{"compound": "Al8SbAs7", "space_group": "F-43m", "system": "Ir on Al's site, an ordered alloy, on the 16e site with 3 As + 1 Sb neighbours at a mean 2.49 Å", "method": "HSE", "Ir–As nearest-neighbour bond length for charge +2 [Å]": 2.38, "distance of the Ir atom from the lattice site, charge +2 [Å]": 0.07, "Ir–As nearest-neighbour bond length for charge +1 [Å]": 2.39, "distance of the Ir atom from the lattice site, charge +1 [Å]": 0.10, "Ir–As nearest-neighbour bond length for charge 0 [Å]": 2.39, "distance of the Ir atom from the lattice site, charge 0 [Å]": 0.24}